Calculated properties

Formula, System, Method, As-Ga distance at the transition state (a bond that the reaction forms) [Å], H-N distance at the transition state (a bond that the reaction forms) [Å], As-H distance at the transition state (a bond that the reaction breaks) [Å], Lower bound on the transition state's imaginary frequency [cm-1]
clean GaN(10-10), "reaction AsH3(g) → AsH2* + H* (dissociative adsorption; AsH2 goes to the Ga atom and H to the N atom) at two top atoms that face each other across a trough (bare Ga and bare N), 1.32 nm² cell", r2SCAN+rVV10, 2.53, 1.79, 1.56, 397